We ran r²SCAN on H dopant in an interstitial position at the Σ5 [001](310) symmetric tilt grain boundary in IrAl of CsCl type (A = 0.85 nm² per solute) (remark: not checked against measurements) and found that its minimum segregation energy over all sites, referenced to an interstitial site in bulk IrAl (negative = attractive) is -1.62 eV.